Calculated properties

| formula | space group | theory | remark | energy of mixing from BiSbTe3 and BiSbSe3 in the C2/m structure [meV/atom] |
|---|---|---|---|---|
| Bi4Sb4Te5Se7 | P2/m | DFT-HSE06 | doubtful: it includes the strain energy of another functional's geometry | -1.178 |